* tetragonal HfNbMn$_{2}$ [P4/mmm]: PBEsol DOS near E$_{F}$ (about ±0.2 eV) 0.799 states/eV per atom, mean magnitude of the group velocity on the Fermi surface 3.663 10⁵ m/s, spin polarisation near the Fermi level -13.69 %, Voigt–Reuss–Hill shear modulus 82.73 GPa, Young's modulus (Voigt–Reuss–Hill average) 218.7 GPa, C$_{11}$ 385.5 GPa